Q: What does r²SCAN+rVV10 give for an inhibitor layer of butylphosphonic acid (bound by BuPO3H2 → PC4H10O3* + ½ H2) on bare copper(111) (inhibitor coverage 0.7 nm⁻² (molecules), 1.48 nm² cell)?
A: The average O-Cu distance in the surface bonds is 2.06 Å, the mean net Bader charge of the largest adsorbed fragment per molecule is -0.67 e and the μ_cell(inhibited) − μ_cell(uninhibited), positive for the positive end outward is 0.43 e Å.